Relaxed structures from a DFT study of interstitial N at the C core of the Frank partial of vacancy type in SiC (P63mc)

They can include metastable forms and reference structures, such as a clean host or a free molecule. Learned potentials proposed many of the starting structures, and made any amorphous part.

The defect in the dipole's cell (C360NSi360, charge -1), relaxed in r2SCAN:
721
Lattice="15.9459 -19.0004 0.0069 16.0182 19.0004 0.1043 0 0 12.3107" pbc="T T T"
Si 21.261 -10.876 0.046
C 15.937 -9.072 0.032
Si 19.474 -8.429 0.05
C 14.202 -6.493 0.048
C 21.253 -8.988 0.053
C 19.484 -6.541 0.071
Si 15.985 -5.929 0.066
Si 21.239 -5.863 0.074
C 16.038 -4.06 0.1
C 21.257 -3.997 0.093
C 10.731 -3.742 0.064
Si 17.799 -3.436 0.107
Si 12.559 -3.343 0.098
C 17.879 -1.563 0.145
Si 21.361 -0.912 0.149
C 8.934 2.824 0.103
Si 10.692 3.709 0.14
Si 21.243 3.991 0.146
Si 16.021 4.053 0.146
C 10.672 5.586 0.109
Si 7.112 5.751 0.063
C 16.004 5.927 0.12
C 21.271 5.851 0.107
Si 12.442 6.36 0.113
Si 17.763 6.571 0.114
C 7.123 7.661 0.064
C 12.463 8.245 0.094
C 17.766 8.464 0.092
Si 10.656 8.675 0.084
Si 15.988 9.077 0.091
C 10.663 10.56 0.066
C 12.706 -1.519 0.179
Si 10.99 -0.87 0.211
Si 16.136 -0.936 0.153
C 16.121 0.929 0.183
Si 14.376 1.543 0.192
Si 19.536 1.552 0.216
C 14.285 3.404 0.151
C 19.488 3.422 0.152
Si 9.027 0.916 0.305
C 10.963 0.913 0.257
C 21.274 0.917 0.3
C 25.256 0.462 1.349
C 8.019 -3.374 1.431
Si 4.469 -2.29 1.445
C 4.415 -0.327 1.433
Si 0.776 0.329 1.446
Si 6.169 0.415 1.431
C 16.769 -16.747 1.485
C 18.607 -14.186 1.532
C 13.228 -14.038 1.507
Si 15.027 -13.486 1.521
C 15.039 -11.569 1.547
C 9.728 -11.104 1.521
Si 13.284 -10.825 1.54
C 7.946 -8.395 1.507
Si 11.517 -8.157 1.541
C 6.169 -5.683 1.488
Si 7.983 -5.251 1.478
C 2.633 -2.894 1.459
Si 24.231 -1.104 1.54
Si 27.182 0.531 1.485
Si 2.651 2.891 1.49
Si 20.394 -13.492 1.558
C 20.394 -11.568 1.579
Si 18.603 -10.986 1.567
C 18.597 -9.088 1.583
C 13.269 -8.936 1.556
C 23.925 -8.745 1.602
Si 16.83 -8.453 1.578
Si 22.12 -8.302 1.597
C 16.848 -6.565 1.602
C 22.121 -6.433 1.61
C 11.53 -6.281 1.559
Si 18.613 -5.933 1.612
Si 13.346 -5.838 1.589
Si 23.869 -5.71 1.601
C 18.652 -4.061 1.639
C 13.41 -3.991 1.632
C 23.847 -3.89 1.598
Si 15.188 -3.419 1.644
Si 20.4 -3.402 1.64
Si 9.832 -3.038 1.601
Si 25.5 -2.977 1.594
C 29.11 -2.934 1.572
C 30.883 -0.305 1.55
C 6.259 2.385 1.561
C 27.36 2.52 1.569
Si 29.182 3.026 1.584
Si 8.011 3.297 1.629
Si 23.872 3.8 1.579
C 8.017 5.217 1.618
C 23.928 5.645 1.591
Si 25.749 6.001 1.605
Si 9.766 6.086 1.64
Si 20.409 6.509 1.644
C 9.793 7.976 1.625
Si 7.979 8.374 1.605
C 15.119 8.419 1.634
C 20.415 8.391 1.624
Si 23.991 8.72 1.612
Si 13.324 8.935 1.629
Si 18.653 9.079 1.627
C 13.319 10.838 1.608
C 18.643 10.978 1.61
Si 11.511 11.295 1.602
Si 22.203 11.413 1.608
Si 16.859 11.635 1.607
C 11.498 13.212 1.591
C 16.845 13.558 1.589
Si 13.219 14.086 1.584
Si 18.645 14.181 1.585
Si 14.972 16.756 1.563
C 15.285 -1.555 1.69
C 20.495 -1.542 1.681
Si 13.553 -0.92 1.709
Si 18.735 -0.936 1.688
C 13.547 0.923 1.733
C 18.694 0.929 1.744
Si 16.953 1.561 1.72
C 11.661 3.309 1.687
C 16.891 3.438 1.687
C 22.087 3.36 1.689
Si 13.391 3.978 1.683
Si 18.635 4.056 1.686
C 13.362 5.833 1.656
C 18.636 5.932 1.656
Si 15.115 6.531 1.654
C 9.956 -1.211 1.781
Si 11.784 1.488 1.757
Si 22.164 1.515 1.878
C 8.752 -0.111 2
C 7.267 -0.573 2.559
Si 24.475 1.275 2.834
Si 7.18 -2.513 2.89
C 14.031 -16.691 3.015
Si 15.863 -16.094 3.029
Si 12.377 -13.299 3.05
Si 8.85 -7.86 3.047
C 8.843 -5.971 3.03
Si 5.318 -4.946 3.017
C 5.346 -3.003 2.986
C 1.684 -0.319 2.988
C 28.054 -0.27 3.048
Si 3.51 0.321 2.975
C 3.551 2.259 3.035
C 15.905 -14.168 3.057
Si 17.704 -13.547 3.074
C 17.713 -11.628 3.099
C 12.381 -11.388 3.074
Si 15.939 -10.966 3.091
Si 21.26 -10.875 3.126
Si 10.635 -10.575 3.064
C 15.937 -9.072 3.11
C 21.253 -8.987 3.132
C 10.602 -8.688 3.074
Si 14.18 -8.368 3.102
Si 19.474 -8.428 3.128
Si 24.799 -8.042 3.142
C 14.204 -6.493 3.125
C 19.485 -6.541 3.148
C 24.802 -6.169 3.14
Si 15.986 -5.929 3.143
Si 10.67 -5.584 3.095
Si 26.524 -5.27 3.136
C 10.724 -3.726 3.14
Si 22.995 -3.315 3.136
C 26.495 -3.339 3.131
Si 28.159 -2.335 3.106
C 23.159 -1.419 3.111
Si 29.953 0.356 3.086
Si 5.356 2.98 3.075
C 24.692 3.092 3.097
Si 26.538 3.324 3.117
C 5.355 4.919 3.104
C 26.596 5.245 3.141
Si 7.108 5.752 3.146
Si 23.069 6.328 3.142
C 7.122 7.661 3.143
C 23.073 8.201 3.15
C 10.663 10.56 3.143
C 21.304 10.845 3.15
C 15.974 10.981 3.149
Si 14.174 11.55 3.144
Si 19.539 11.589 3.146
C 14.148 13.492 3.127
C 19.531 13.508 3.128
Si 15.931 14.188 3.124
C 15.901 16.117 3.106
Si 17.726 16.755 3.1
Si 21.239 -5.862 3.152
C 16.04 -4.06 3.176
C 21.258 -3.997 3.17
Si 17.8 -3.436 3.183
Si 12.557 -3.344 3.173
C 17.88 -1.563 3.222
C 12.699 -1.519 3.25
Si 16.138 -0.935 3.227
Si 21.361 -0.912 3.225
C 8.972 2.851 3.188
C 14.286 3.406 3.226
C 19.488 3.422 3.229
Si 10.719 3.73 3.216
Si 21.243 3.991 3.223
Si 16.022 4.054 3.221
C 10.679 5.596 3.187
C 16.004 5.928 3.197
C 21.271 5.851 3.185
Si 12.448 6.366 3.19
Si 17.764 6.571 3.191
C 12.465 8.248 3.172
C 17.766 8.464 3.17
Si 10.656 8.675 3.162
Si 21.319 8.956 3.16
Si 15.988 9.077 3.168
Si 10.983 -0.882 3.285
C 11.034 0.906 3.34
C 16.12 0.93 3.256
Si 14.376 1.546 3.26
Si 19.537 1.552 3.293
C 21.274 0.917 3.377
Si 9.21 0.999 3.42
Si 6.335 0.244 4.322
C 25.256 0.462 4.427
Si 7.977 -5.224 4.543
C 8.004 -3.319 4.483
C 2.628 -2.897 4.537
Si 4.46 -2.299 4.516
C 4.471 -0.347 4.459
Si 0.77 0.328 4.53
C 16.763 -16.747 4.567
C 18.603 -14.185 4.613
C 13.226 -14.038 4.585
Si 15.024 -13.486 4.599
Si 20.389 -13.488 4.642
C 15.038 -11.568 4.625
C 9.727 -11.104 4.599
Si 18.601 -10.984 4.645
Si 13.283 -10.824 4.617
C 13.268 -8.935 4.633
C 7.944 -8.394 4.584
Si 11.517 -8.154 4.618
C 11.53 -6.277 4.633
C 6.169 -5.674 4.563
Si 24.23 -1.104 4.618
C 30.88 -0.305 4.632
Si 27.182 0.531 4.564
C 6.325 2.313 4.572
C 27.359 2.52 4.647
Si 2.642 2.892 4.573
Si 14.971 16.755 4.643
C 20.392 -11.565 4.66
C 18.597 -9.087 4.661
C 23.925 -8.745 4.68
Si 16.83 -8.453 4.655
Si 22.12 -8.3 4.675
C 16.85 -6.565 4.679
C 22.121 -6.432 4.688
Si 18.614 -5.933 4.689
Si 13.347 -5.837 4.665
Si 23.869 -5.71 4.679
C 18.653 -4.061 4.715
C 13.411 -3.99 4.706
C 23.847 -3.889 4.676
Si 15.191 -3.419 4.719
Si 20.401 -3.402 4.717
Si 9.825 -3.019 4.674
Si 25.5 -2.977 4.672
C 29.11 -2.935 4.65
Si 29.18 3.026 4.663
Si 8.03 3.302 4.705
Si 23.872 3.799 4.657
C 8.021 5.218 4.694
C 23.927 5.645 4.669
C 13.366 5.837 4.734
C 18.636 5.932 4.734
Si 25.749 6.001 4.683
Si 9.77 6.09 4.718
Si 15.119 6.533 4.732
Si 20.41 6.509 4.722
C 9.794 7.978 4.703
Si 7.979 8.374 4.683
C 15.121 8.421 4.712
C 20.415 8.391 4.703
Si 23.991 8.72 4.69
Si 13.326 8.936 4.707
Si 18.653 9.079 4.705
C 13.319 10.838 4.687
C 18.642 10.978 4.689
Si 11.511 11.295 4.68
Si 22.204 11.417 4.685
Si 16.859 11.634 4.685
C 11.498 13.212 4.669
C 16.843 13.557 4.667
Si 13.219 14.086 4.663
Si 18.642 14.178 4.663
C 15.288 -1.556 4.763
C 20.497 -1.542 4.757
Si 13.558 -0.92 4.781
Si 18.737 -0.935 4.764
C 13.569 0.922 4.811
C 18.695 0.929 4.82
Si 11.825 1.497 4.85
Si 16.954 1.562 4.795
C 11.673 3.314 4.765
C 16.89 3.439 4.764
C 22.087 3.36 4.767
Si 13.401 3.983 4.761
Si 18.635 4.056 4.763
C 9.96 -1.189 4.855
Si 22.163 1.515 4.956
C 8.77 -0.071 5.077
C 7.291 -0.556 5.665
Si 24.474 1.275 5.912
Si 7.195 -2.502 5.983
Si 3.561 0.316 6.031
C 14.03 -16.691 6.095
Si 15.861 -16.094 6.108
C 15.903 -14.168 6.135
Si 12.376 -13.298 6.128
Si 10.634 -10.573 6.14
C 10.601 -8.685 6.149
Si 8.848 -7.852 6.121
C 8.839 -5.954 6.099
Si 5.321 -4.939 6.096
C 5.354 -2.995 6.062
C 1.711 -0.319 6.056
C 28.054 -0.27 6.127
C 3.572 2.25 6.098
Si 5.392 2.927 6.119
Si 17.701 -13.546 6.151
C 17.71 -11.627 6.176
C 12.38 -11.386 6.152
Si 15.938 -10.966 6.169
Si 21.261 -10.871 6.202
C 15.937 -9.072 6.187
C 21.254 -8.985 6.209
Si 14.181 -8.369 6.178
Si 19.474 -8.427 6.206
Si 24.799 -8.041 6.219
C 14.205 -6.494 6.2
C 19.484 -6.541 6.226
C 24.802 -6.169 6.217
Si 15.988 -5.929 6.219
Si 21.239 -5.862 6.23
Si 10.67 -5.579 6.167
Si 26.524 -5.27 6.215
C 21.257 -3.996 6.249
C 10.724 -3.72 6.207
Si 12.562 -3.343 6.245
Si 22.994 -3.315 6.214
C 26.495 -3.339 6.209
Si 28.159 -2.335 6.185
C 23.158 -1.419 6.189
Si 29.954 0.356 6.166
C 24.692 3.093 6.175
Si 26.538 3.324 6.195
C 5.368 4.892 6.164
C 26.596 5.245 6.218
Si 7.11 5.747 6.222
Si 23.069 6.328 6.22
C 7.122 7.658 6.22
C 12.465 8.249 6.25
C 23.072 8.2 6.227
C 17.766 8.465 6.248
Si 10.657 8.676 6.24
Si 21.319 8.958 6.237
Si 15.989 9.077 6.247
C 10.663 10.56 6.221
C 21.305 10.849 6.227
C 15.975 10.982 6.228
Si 14.175 11.55 6.222
Si 19.541 11.591 6.224
C 14.149 13.493 6.205
C 19.534 13.512 6.206
Si 15.932 14.19 6.203
C 15.905 16.119 6.185
Si 17.732 16.756 6.18
C 16.042 -4.061 6.251
Si 17.802 -3.436 6.26
C 17.884 -1.564 6.297
C 12.712 -1.519 6.32
Si 16.144 -0.936 6.302
Si 21.361 -0.912 6.304
C 16.128 0.929 6.334
Si 14.389 1.547 6.342
C 8.984 2.857 6.266
C 14.29 3.407 6.305
C 19.487 3.422 6.308
Si 10.728 3.735 6.296
Si 21.242 3.99 6.301
Si 16.025 4.054 6.3
C 10.683 5.598 6.265
C 16.006 5.929 6.275
C 21.27 5.851 6.263
Si 12.451 6.368 6.269
Si 17.765 6.572 6.27
Si 11.001 -0.878 6.359
C 11.056 0.912 6.413
Si 19.535 1.552 6.371
C 21.273 0.917 6.455
Si 9.236 1.011 6.508
Si 6.355 0.255 7.389
C 4.495 -0.343 7.534
C 25.255 0.462 7.505
C 16.772 -16.747 7.64
C 6.174 -5.669 7.641
Si 7.982 -5.219 7.622
C 8.015 -3.315 7.566
C 2.638 -2.894 7.616
Si 4.475 -2.293 7.597
Si 0.791 0.329 7.604
Si 27.181 0.531 7.642
C 6.336 2.31 7.639
Si 2.654 2.888 7.642
C 18.606 -14.187 7.683
C 13.226 -14.038 7.663
Si 15.025 -13.486 7.677
Si 20.392 -13.49 7.703
C 15.038 -11.568 7.703
C 20.392 -11.565 7.728
C 9.727 -11.103 7.676
Si 18.602 -10.984 7.72
Si 13.284 -10.824 7.695
C 18.597 -9.086 7.738
C 13.269 -8.935 7.71
Si 16.83 -8.452 7.733
C 7.945 -8.393 7.658
Si 11.518 -8.156 7.692
C 11.533 -6.28 7.702
Si 13.349 -5.839 7.739
Si 9.839 -3.022 7.749
C 29.112 -2.933 7.728
Si 24.23 -1.104 7.696
C 30.891 -0.304 7.708
C 27.359 2.521 7.725
Si 29.18 3.027 7.741
Si 23.871 3.8 7.735
C 23.927 5.645 7.747
C 11.498 13.213 7.747
C 16.847 13.559 7.745
Si 13.22 14.087 7.741
Si 18.648 14.182 7.742
Si 14.976 16.757 7.722
C 23.925 -8.745 7.756
Si 22.12 -8.3 7.753
C 16.848 -6.565 7.757
C 22.121 -6.432 7.766
Si 18.613 -5.933 7.768
Si 23.869 -5.71 7.757
C 18.652 -4.061 7.794
C 13.417 -3.993 7.776
C 23.847 -3.889 7.754
Si 15.195 -3.42 7.794
Si 20.4 -3.402 7.796
Si 25.5 -2.976 7.75
C 15.301 -1.557 7.836
C 20.495 -1.542 7.836
Si 18.735 -0.936 7.843
Si 8.034 3.296 7.785
C 11.676 3.314 7.846
C 16.89 3.438 7.844
C 22.087 3.36 7.844
Si 13.403 3.983 7.841
Si 18.634 4.055 7.842
C 8.023 5.215 7.771
C 13.367 5.836 7.812
C 18.636 5.932 7.812
Si 25.749 6.002 7.761
Si 9.77 6.088 7.797
Si 15.119 6.533 7.81
Si 20.41 6.51 7.8
C 9.794 7.977 7.781
Si 7.98 8.375 7.76
C 15.121 8.421 7.79
C 20.415 8.392 7.78
Si 23.991 8.721 7.766
Si 13.326 8.936 7.786
Si 18.653 9.08 7.783
C 13.319 10.839 7.765
C 18.644 10.98 7.767
Si 11.511 11.295 7.758
Si 22.206 11.42 7.763
Si 16.86 11.636 7.763
C 9.994 -1.195 7.919
Si 13.576 -0.921 7.853
C 13.578 0.921 7.888
C 18.694 0.928 7.9
Si 11.835 1.498 7.932
Si 16.954 1.561 7.877
Si 22.163 1.515 8.033
C 8.806 -0.083 8.113
C 7.353 -0.542 8.689
Si 24.474 1.275 8.99
C 5.373 -2.982 9.144
Si 7.217 -2.475 9.075
C 1.728 -0.316 9.135
Si 3.588 0.323 9.116
C 14.034 -16.69 9.17
Si 15.867 -16.094 9.183
C 15.906 -14.168 9.211
Si 17.706 -13.547 9.226
Si 12.377 -13.299 9.206
C 12.381 -11.387 9.229
Si 15.94 -10.966 9.246
Si 10.635 -10.574 9.218
C 10.604 -8.688 9.226
Si 8.852 -7.86 9.194
C 8.849 -5.973 9.168
Si 10.678 -5.592 9.238
Si 5.331 -4.93 9.176
C 28.056 -0.27 9.203
Si 29.958 0.357 9.24
C 3.577 2.257 9.169
Si 5.385 2.964 9.177
C 5.36 4.918 9.224
C 17.713 -11.628 9.253
Si 21.26 -10.875 9.277
C 15.937 -9.072 9.265
C 21.252 -8.987 9.286
Si 14.18 -8.368 9.256
Si 19.473 -8.428 9.283
Si 24.799 -8.041 9.297
C 14.203 -6.492 9.28
C 19.484 -6.541 9.304
C 24.802 -6.169 9.295
Si 15.986 -5.929 9.298
Si 21.239 -5.862 9.308
Si 26.524 -5.27 9.292
C 16.039 -4.06 9.331
C 21.257 -3.996 9.327
C 10.745 -3.741 9.271
Si 17.8 -3.436 9.339
Si 12.574 -3.35 9.318
Si 22.994 -3.315 9.292
C 26.495 -3.339 9.286
Si 28.16 -2.334 9.262
C 23.157 -1.419 9.267
C 8.978 2.837 9.347
C 24.692 3.093 9.253
Si 26.538 3.324 9.273
C 26.596 5.245 9.296
C 10.681 5.592 9.342
Si 7.109 5.755 9.294
C 21.271 5.851 9.34
Si 23.069 6.329 9.297
Si 12.448 6.364 9.347
Si 17.764 6.571 9.348
C 7.122 7.663 9.294
C 12.465 8.247 9.327
C 23.073 8.202 9.304
C 17.766 8.464 9.326
Si 10.657 8.676 9.318
Si 21.32 8.959 9.314
Si 15.988 9.077 9.325
C 10.663 10.561 9.298
C 21.306 10.849 9.304
C 15.975 10.982 9.306
Si 14.176 11.551 9.3
Si 19.544 11.595 9.302
C 14.151 13.494 9.283
C 19.54 13.517 9.284
Si 15.935 14.192 9.281
C 15.911 16.122 9.263
Si 17.743 16.759 9.26
C 17.88 -1.563 9.378
C 12.745 -1.529 9.387
Si 11.048 -0.888 9.416
Si 16.138 -0.937 9.385
Si 21.36 -0.912 9.382
C 16.123 0.928 9.417
Si 14.38 1.543 9.428
Si 19.535 1.552 9.45
C 14.286 3.404 9.387
C 19.487 3.422 9.386
Si 10.721 3.724 9.377
Si 21.243 3.991 9.379
Si 16.022 4.053 9.38
C 16.004 5.928 9.353
C 11.062 0.902 9.485
C 21.273 0.917 9.533
Si 9.236 0.973 9.569
C 8.055 -3.378 10.623
C 4.508 -0.331 10.642
Si 6.37 0.322 10.59
C 25.256 0.462 10.582
C 16.775 -16.746 10.716
C 13.228 -14.038 10.74
C 7.947 -8.393 10.736
C 6.177 -5.674 10.719
Si 7.996 -5.25 10.688
C 2.649 -2.888 10.696
Si 4.499 -2.278 10.682
Si 0.789 0.33 10.677
Si 27.183 0.531 10.718
C 6.302 2.416 10.687
Si 2.658 2.89 10.717
C 18.61 -14.187 10.762
Si 15.027 -13.486 10.754
Si 20.398 -13.495 10.782
C 15.039 -11.569 10.78
C 20.395 -11.569 10.809
C 9.728 -11.103 10.754
Si 18.604 -10.986 10.798
Si 13.284 -10.825 10.772
C 18.597 -9.088 10.816
C 13.269 -8.936 10.788
C 23.925 -8.745 10.834
Si 16.83 -8.453 10.811
Si 22.119 -8.302 10.83
Si 11.517 -8.156 10.772
C 16.848 -6.565 10.835
C 22.121 -6.433 10.843
C 11.53 -6.28 10.786
Si 18.612 -5.933 10.846
Si 13.346 -5.837 10.821
Si 23.868 -5.71 10.835
C 23.847 -3.889 10.832
Si 9.874 -3.065 10.816
Si 25.5 -2.977 10.827
C 29.112 -2.933 10.805
Si 24.23 -1.104 10.773
C 30.89 -0.303 10.782
C 27.36 2.521 10.802
Si 29.182 3.027 10.817
Si 23.872 3.8 10.812
C 8.023 5.228 10.843
C 23.928 5.645 10.824
Si 25.749 6.002 10.838
Si 7.98 8.374 10.837
Si 23.992 8.721 10.844
C 13.319 10.838 10.842
C 18.644 10.98 10.844
Si 11.511 11.295 10.836
Si 22.205 11.418 10.841
Si 16.861 11.637 10.841
C 11.498 13.212 10.824
C 16.849 13.561 10.823
Si 13.22 14.087 10.818
Si 18.652 14.187 10.82
Si 14.976 16.757 10.797
C 18.651 -4.061 10.872
C 13.411 -3.991 10.863
Si 15.19 -3.419 10.876
Si 20.4 -3.402 10.874
C 15.289 -1.556 10.923
C 20.494 -1.542 10.914
Si 13.558 -0.923 10.945
Si 18.734 -0.936 10.922
Si 8.009 3.312 10.851
C 11.663 3.306 10.928
C 16.89 3.437 10.922
C 22.087 3.36 10.922
Si 13.392 3.977 10.921
Si 18.634 4.055 10.92
C 13.362 5.832 10.891
C 18.636 5.932 10.89
Si 9.767 6.089 10.873
Si 15.115 6.531 10.888
Si 20.409 6.509 10.877
C 9.795 7.978 10.858
C 15.119 8.419 10.867
C 20.415 8.391 10.857
Si 13.324 8.935 10.863
Si 18.653 9.08 10.86
C 10.092 -1.257 10.959
C 13.557 0.919 10.975
C 18.694 0.928 10.978
Si 11.798 1.483 11.028
Si 16.953 1.56 10.956
C 8.906 -0.268 11.137
Si 22.164 1.515 11.111
C 7.542 -0.848 11.586
Si 7.259 -2.599 12.133
Si 24.475 1.275 12.067
C 14.034 -16.69 12.247
C 5.378 -2.992 12.228
C 1.708 -0.316 12.211
Si 3.552 0.327 12.191
Si 15.867 -16.094 12.259
C 15.907 -14.168 12.289
Si 17.707 -13.548 12.304
Si 12.377 -13.299 12.283
C 17.714 -11.628 12.331
C 12.381 -11.387 12.307
Si 15.94 -10.967 12.324
Si 10.635 -10.574 12.296
C 10.604 -8.688 12.306
Si 14.18 -8.369 12.335
Si 8.851 -7.861 12.277
C 8.844 -5.972 12.258
Si 10.672 -5.593 12.329
Si 5.326 -4.939 12.255
Si 28.16 -2.334 12.338
C 23.158 -1.419 12.344
C 28.056 -0.27 12.28
N 6.993 0.365 12.255
Si 29.957 0.357 12.316
C 3.57 2.259 12.254
Si 5.382 2.959 12.27
C 24.692 3.093 12.33
C 5.365 4.91 12.323
C 15.906 16.12 12.339
Si 17.736 16.758 12.332
Si 24.799 -8.042 12.374
C 24.802 -6.169 12.372
Si 26.524 -5.27 12.369
Si 22.994 -3.316 12.37
C 26.495 -3.339 12.363
Si 26.538 3.324 12.35
C 26.596 5.245 12.373
Si 23.069 6.329 12.375
C 23.074 8.201 12.382
Si 21.319 8.957 12.392
C 21.305 10.845 12.381
C 15.975 10.982 12.382
Si 14.175 11.55 12.377
Si 19.542 11.592 12.379
C 14.15 13.494 12.359
C 19.537 13.513 12.362
Si 15.934 14.191 12.357
